wurtzite AlN (P6_3mc, #186), N interstitial adjacent to Sc replacing Al (N(i)–Sc(Al)), charge -3 | r2SCAN (remark: such values missed their lab check) | initial-state N 1s binding-energy shift from the perfect crystal (one atom 3.0 Å from the defect's centre): -2.84 eV | initial-state N 1s binding-energy shift from the perfect crystal (mean over 2 atoms 3.4 Å from the defect's centre): -1.92 eV
reaction Pt(Cp)* + O* → Pt* + cyclo[CH(O)CHCHCHCH]* on Pt(111) | rev-vdW-DF2 (remark: this method puts whole depositions too far uphill) | reaction energy (each species adsorbed separately): 0.24 eV
monoclinic HfO2 (P2_1/c, #14), Cu interstitial adjacent to Ca replacing Hf (Cu(i)–Ca(Hf)), charge 0, spin 1/2, about C1 symmetry, nucleus: Ca with 7 O at 2.19 to 2.40 Å and 1 Cu at 2.52 Å, part of the defect, 2.52 Å from the atom with the most spin | DD-PBE0 on HSE06 geometries (remark: the isotropic part lacks core polarization) | isotropic ⁴³Ca hyperfine coupling a: 1.51 MHz | axial ⁴³Ca hyperfine coupling b (A∥ = a + 2b): -0.10 MHz
gaseous TaI2, name: tantalum diiodide | binary-encounter-Bethe (BEB) theory on Hartree-Fock orbitals with an ωB97M-V threshold (remark: not checked against measurements; a ground state's spin is unsure) | total electron-impact ionization cross section at 8 eV: 0.0810 Å² | total electron-impact ionization cross section at 10 eV: 0.558 Å² | total electron-impact ionization cross section at 12 eV: 2.22 Å²
metathesis reaction TiHF3 + BH3 → TiH2F2 + BH2F in the gas phase | collision-limit rate theory on r2SCAN-D4//ωB97X-D3(BJ) (remark: not checked against measurements; no saddle was found, and the real rate may be far lower; the pair may be trapped as a complex) | log10 of an upper bound on the rate constant in cm³ molecule⁻¹ s⁻¹ (100 °C, high-pressure limit): -19.4 | log10 of an upper bound on the rate constant in cm³ molecule⁻¹ s⁻¹ (200 °C, high-pressure limit): -17.0 | log10 of an upper bound on the rate constant in cm³ molecule⁻¹ s⁻¹ (300 °C, high-pressure limit): -15.5 | log10 of an upper bound on the rate constant in cm³ molecule⁻¹ s⁻¹ (400 °C, high-pressure limit): -14.4
diamond cubic Si (Fd-3m), Ge on Si's site next to interstitial F, net spin 1 μB at charge 0 and 0 μB at charge -1, in a metastable form at charge 0 | HISS + one-dimensional multiphonon theory with HSE06 coupling (remark: one charge is never the lowest (negative U); the pair isn't bound at some charges; from an extrapolated curve; near or past the s-wave limit, so it only shows fast capture; such values missed their lab check badly, and real capture can be far faster) | direct multiphonon capture cross-section at 300 K (hole capture at charge -1): 8.8e-13 cm²
individual Y atom on a free-standing 1H-MoTe2 monolayer in which O occupies one Te site of the upper Te plane | HSE06+rVV10 on r2SCAN+rVV10 geometries (remark: not checked against measurements; assumes that the spin changes freely; at its deepest site the atom has taken the place of one Mo, which it pushed off) | barrier to pass through the sheet from its deepest site: 3.68 eV
monoclinic O2Zr (P2_1/c, #14), Sc replacing Zr adjacent to Cl replacing O (Sc(Zr)–Cl(O)), charge -1, spin 1/2, on the O site with 3 Zr at a mean 2.09 Å, about C1 symmetry, nucleus: Zr with 7 O at 2.05 to 2.30 Å, 5.6 Å from the atom with the most spin | r2SCAN on HSE06 geometries (remark: hardly checked against measurements for such a metal; much of the isotropic part may be the PAW potential's error; the isotropic part is numerically unsure by about 3 MHz; the orbital term is left out, and may be large; the isotropic part lacks core polarization; in a test radical the isotropic part was over 25% off the all-electron value) | isotropic ⁹¹Zr hyperfine coupling a: -4.88 MHz
wurtzite-structure AlN containing 8.33 at.% magnesium and 8.33 at.% silicon relative to total cations, (0001) film at +3% biaxial strain, one quasi-random Al40Mg4Si4N48 cell, lowest unconstrained path found for polarization reversal in 48 formula units | PBEsol (remark: not checked against measurements) | switching barrier: 69.3 meV per formula unit
interstitial O near the SiO2/Si0.75Ge0.25(001) interface, with the Si0.75Ge0.25 strained to Si, 2.4 Å into the amorphous SiO2 from interface 1, bonded to 2 Si at charge 0, bonded to 2 Si at charge -2 | HSE06 (remark: one site in one model; the defect moves or rebonds away from this site) | net spin moment (charge state 0): 0.00 μB | length of the O atom's shortest bond, to Si (charge state 0): 1.614 Å | intrinsic atomic orbital (IAO) charge of the O atom (charge state 0): -0.93 e
clean β-Si3N4(0001) surface, F atom (in C2F2; bonded to C; F-C 1.34 Å) of reacted hexafluorobutadiene (split into C2F3 (on N and Si), C2F2 (on N and Si) and F (on Si)), coverage 0.67 per nm² | HSE06 ΔSCF on r2SCAN+rVV10 geometries (remark: not checked against measurements; the surface is metastable, as it has a lower form; other products may be lower) | core-level F 1s binding-energy shift (relative to F bonded to C in gaseous C4F6, F-C 1.31 Å): -2.42 eV
Rh in place of one Mo atom 0.7 Å below the stepped Mo(321) surface | rev-vdW-DF2 | height of Rh above the clean surface's top atoms: -0.84 Å | displacement of Rh from the lattice site: 0.09 Å | distance from Rh to the nearest Mo: 2.56 Å | Bader charge of Rh: -0.82 e | largest displacement of a host atom: 0.06 Å
second transition state (TS2) of Si–Si bond oxidation by the HO2⁻ anion in water, SiH(SiH3)2–SiH3 cluster model of Si, 4 further explicit waters, etchant at 1 mol/L, multistep oxidation; at this point: Si-O forms, Si-Si breaks, O-O breaks and H transfer | B3LYP-D4/C-PCM | Si-Si distance (bond to the leaving group): 2.494 Å | magnitude of the imaginary frequency: 512 cm-1 | Si-O distance (forming bond): 2.528 Å | angle between the forming bond and the bond to the leaving group: 41 degrees
CH3NH* → CH2NH* + H* on Al/Cu-terminated η2-CuAl(001) (axes b < c < a) | harmonic transition-state theory on RPBE//rev-vdW-DF2 (remark: the saddle is mainly another motion than the bond's breaking) | log10 of the forward rate constant in s⁻¹ (200 °C): 0.8 | log10 of the forward rate constant in s⁻¹ (300 °C): 3.0 | log10 of the forward rate constant in s⁻¹ (400 °C): 4.5 | log10 of the backward rate constant in s⁻¹ (300 °C, per site at unit coverages): 6.3
an O vacancy near the interface of amorphous Al2O3 on bixbyite In2O3(001), 4.8 Å into the bixbyite In2O3 from interface 2, at a site bonded to 4 In | HISS (remark: one site in one model; not converged with the cell's size; the same calculation in HSE06 missed its lab check) | effective correlation energy U (charge +1): 0.04 eV
cubic O3SrTi, As replacing O (As(O)) | r2SCAN | Bader charge of the As atom (defect charge +7): 2.67 e | Bader charge of the As atom (defect charge +6): 2.07 e | Bader charge of the As atom (defect charge +5): 1.70 e
single iridium adatom on silver (111) subjected to 3% in-plane biaxial compression | r2SCAN+rVV10 (remark: not checked against measurements; functionals disagree on its spin) | hopping diffusion barrier in the easiest direction: 0.046 eV
α-Al2O3, K replacing Al (K(Al)), charge -2, K relaxed off the site | PBEsol (partly with r2SCAN force constants) + T-matrix (remark: not checked against measurements; the defect's scattering is probably a little low; a charged defect's resonance can depend on the cell's size) | lowest resonant phonon-scattering frequency (sharp or broad, from the scattering phase shifts): 4.4 THz
nitrided SiO2/4H-SiC (polar faces), N atom (bonded to 4 Si at 1.80 to 1.92 Å; 4.2 Å from the defect's centre; 1.0 Å into the amorphous SiO2 from the interface at the Si face (0001) of 4H-SiC) at an O vacancy (charge +2; 3.9 Å into the amorphous SiO2 from the interface at the Si face (0001) of 4H-SiC) in a stack | r2SCAN ΔSCF on HSE06 geometries (remark: atoms' shifts narrowly missed their lab check; one small model of the interface; not converged with the cell's size) | core-level N 1s binding energy (from the valence band maximum of 4H-SiC, calibrated to one measured line): 398.75 eV
N on O's site near the interface of amorphous Al2O3 on amorphous In3GaZn2O8, 6.9 Å into the amorphous In3GaZn2O8 from interface 1, at a site bonded to 1 Ga + 1 In + 2 Zn | HSE06 (remark: one site in one model; a metastable level; the glass itself may hold the carrier; includes a wider rearrangement of the stack; not converged with the cell's size; its depth differs with its charge; this method missed its lab check) | transition level above valence band of amorphous Al2O3 (+4/+3): 1.47 eV | transition level below conduction band of amorphous Al2O3 (+4/+3): 3.97 eV
NbN (P-6m2), Ni on Nb's site | r2SCAN (remark: not checked against measurements) | solution energy (against bulk Ni and bulk Nb): 3.68 eV
amorphous 3:2:1 indium-gallium-zinc oxide, O atom (bonded to 1 In, 2 Ga and 1 Zn; 3.59 Å from the defect) at interstitial H (charge +1; as a hydroxyl; nearest metals Ga at 2.4 Å, In at 2.6 Å, Ga at 2.7 Å, Ga at 3.1 Å and Ga at 3.2 Å) | r2SCAN (remark: not checked against measurements; a learned potential made the glass; includes a lasting rearrangement of the glass; without the cell's charged background, about 0.2 eV higher per unit of positive charge; with the core hole its sign may differ) | initial-state O 1s binding-energy shift (relative to its element's mean in the defect-free film): 0.05 eV | initial-state O 1s binding-energy shift (relative to the same atom without the defect): 0.08 eV
amorphous SiC:H dielectric whose H atomic fraction is 42% (represented by Si40C44H60), reaction Si-C + H2S → Si-SH + H-C of one molecule with one Si-C bond, at one 1.89 Å bond picked for a low product, with the attacked Si bonded to 4 C, and the leaving C to 1 H and 3 Si at angles of 84°, 113° and 116° to the bond, with the molecule beside it, before it reacts | r2SCAN+rVV10 (remark: the glass is a bond-switching model) | distance from the attacked Si to the leaving C: 1.89 Å | distance from the attacked Si to the molecule's S: 5.86 Å | distance from the molecule's S to the transferred H: 1.34 Å | distance from the leaving C to the transferred H: 6.68 Å
reaction Cu(CH3CH(CH2)CH3)* → Cu(CH3C(CH2)CH3)* + H* on Al/Cu-terminated θ-CuAl2(101) | RPBE//rev-vdW-DF2 (remark: a bond is so stretched that an adsorbate may be little more than its pieces) | activation barrier from the adsorbed reactant: 0.89 eV
Si0.5Ge0.5(100)-(2×1):H (one H bonded to each dimer atom), band of the twist of CH2 bonded to C and N (3 modes per cell) at the reacting site after the step Si-H* + Hf(NEtMe)4 → Si-Hf(NEtMe)3* + HNEtMe, 1.2 nm² cell | PBEsol (remark: not checked against measurements; one random arrangement of the alloy; the product may have lower forms; rough, from few k-points) | infrared intensity (per cell, summed over both in-plane directions): 22 km/mol
A-La2O3, C replacing O (C(O)), charge 0, spin 1, on the O site with 6 La at a mean 2.73 Å, about C2h symmetry, nucleus: La with 6 O at 2.34 to 2.76 Å and 1 C at 2.79 Å, 2.79 Å from the atom with the most spin, mean of 4 alike | PBEsol on HSE06 geometries (remark: the isotropic part lacks core polarization) | isotropic ¹³⁹La hyperfine coupling a: 37.8 MHz | axial ¹³⁹La hyperfine coupling b (A∥ = a + 2b): 14.2 MHz
gaseous AsH2(tBu), name: (tert-butyl)arsine | binary-encounter-Bethe (BEB) theory on G0W0 levels//ωB97X-D3(BJ) (remark: this method missed its lab check) | peak total electron-impact ionization cross section: 16.8 Å²
alpha-As2Te3 (C2/m, #12), vanadium replacing As, on the 4i site with 6 Te neighbours at a mean 2.87 Å, with the pure elements as reservoirs | HSE06 (remark: a hybrid suits this metal reservoir poorly; not checked against measurements) | formation energy with Fermi level in mid gap: -2.08 eV | most stable charge with Fermi level in mid gap: 0.00 e | formation energy with Fermi level at valence band top (charge 0): -2.08 eV | formation energy with Fermi level at valence band top (charge -1): -1.71 eV
zinc-blende GaP (F-43m, #216), Te replacing P adjacent to Si replacing Ga (Te(P)–Si(Ga)), charge +1, spin 1/2, about C3v symmetry, nucleus: Ga with 4 P at 2.35 to 2.37 Å, 3.35 Å from the atom with the most spin, mean of 3 alike | DD-PBE0 on HSE06 geometries (remark: this charge is never the stable one; the isotropic part lacks core polarization) | isotropic ⁶⁹Ga hyperfine coupling a: 72.2 MHz | axial ⁶⁹Ga hyperfine coupling b (A∥ = a + 2b): 0.90 MHz
CHCHCHCHCCH(ads) on W(110) | RPBE//rev-vdW-DF2 (remark: the same calculation in rev-vdW-DF2 missed its lab check) | formation energy (against CH4(g) and H2(g)): 5.33 eV
HF-induced splitting of AlCl2(H2O)-NHAl(OH)2(H2O) (AlN model cluster) at its Al–N bond with H3O⁺ as co-reactant under aqueous conditions, 3 further explicit waters, etchant at 1 mol/L, its parts already together, a path on which the metal first binds the new group | ωB97M-V/SMD//B3LYP-D4 (remark: this method missed its lab check; the change with temperature is unreliable; the metal has fewer neighbors than in many solids, so may react far more easily than its film; the metal may hold too few waters; ωB97M-V's barriers on metals are below measured ones; forms with a further bridge, which can be much lower, were left out) | Gibbs energy barrier at 80 °C (largest rise from the reactants or any minimum reached first): 59.1 kJ/mol | log10 of the Eyring rate per bond in s⁻¹ (80 °C, 1 mol/L of preassociated etchant): 4.1
organosilicate glass (SiCOH) with CH2 as a quarter of its bridges (modelled as Si32C16O48H32), reaction Si-C + H2S → Si-SH + H-C of one molecule with one Si-C bond, at one 1.86 Å bond picked as typical, with the attacked Si bonded to 2 O and 2 C, and the leaving C to 2 H and 2 Si at angles of 107°, 110° and 115° to the bond | r2SCAN+rVV10 (remark: this method missed its lab check on reaction energies; the glass is a bond-switching model) | free energy of reaction (each gas at 1 bar, 25 °C): 1.18 eV | free energy of reaction (each gas at 1 bar, 400 °C): 1.80 eV | free energy of reaction (each gas at 1 bar, 900 °C): 2.60 eV